{"formula": "BaMg2P2O8(10-11)", "sg": "P-3", "case": "thickness t = 4.0 Å", "xc": "HISS", "computed band gap [eV]": 6.59}
{"formula": "ScIrCoGa", "sg": "F-43m", "xc": "PBEsol", "formation energy from the elements [eV per atom]": -0.63}